{"formula": "Al6CuIrMo", "sg": "Cm, No. 8", "case": "Au replacing Cu (AuCu), 1 in every 4 substituted", "xc": "PBE", "average DOS within approximately ±0.4 eV of the Fermi level [states/eV per atom]": 0.442}
{"formula": "B1 zinc oxide(001) surface", "case": "slab thickness = 4.3 Å", "xc": "PBEsol", "γ_surf [J/m2]": 0.74}
{"formula": "thallium", "case": "(0001) thin film, about 14 Å thick, with cadmium in place of the outermost thallium", "xc": "PBE", "average DOS within approximately ±0.2 eV of the Fermi level [states/eV per atom]": 0.628}
{"formula": "Sn4GeS3Te2(010) surface", "sg": "R3m, No. 160", "case": "slab thickness = 4.2 Å", "xc": "r2SCAN", "electron affinity χ [eV]": 3.63}
{"formula": "Sn2S3Se", "sg": "Cm, No. 8", "case": "free-standing 2D crystal, thickness 1 layer", "xc": "rev-vdW-DF2", "theoretical smallest direct gap [eV]": 1.067}
{"formula": "Zn6S2Se3Te", "sg": "P3m1, No. 156", "xc": "AM05+U", "theoretical width of the largest electronic gap close to EF [eV]": 0.605, "theoretical E_LUMO − E_HOMO [eV]": 0.605}
{"formula": "WSSe", "sg": "P-3m1", "case": "sheet, 2 layers", "xc": "LDA", "ionization potential (IP) [eV]": 4.47}
{"formula": "BiSbSeTe2", "sg": "C2/m, No. 12", "case": "free-standing 2D crystal, thickness 1 layer", "xc": "PBE+D3(BJ)", "formation energy [eV/atom]": -0.16}
{"formula": "Ag2LiGe", "case": "(110) thin film, about 9 Å thick, with indium in place of the outermost silver", "xc": "PBE", "theoretical energy gap [eV]": 0.00}
{"formula": "Si2CGe", "sg": "R3m", "xc": "PBE", "atomic volume [A^3/atom]": 15.4}
{"formula": "Al3P2As(100) surface", "sg": "Pmn21, No. 31", "case": "slab thickness = 3.9 Å", "xc": "RPBE", "ionization potential (IP) [eV]": 5.85}
{"formula": "Ge2STe", "sg": "Cm, No. 8", "case": "In replacing Ge (InGe) (site 4 of 4), 1 in every 16 substituted", "xc": "PBE", "theoretical width of the largest electronic gap close to EF [eV]": 0.212, "theoretical E_LUMO − E_HOMO [eV]": 0.000}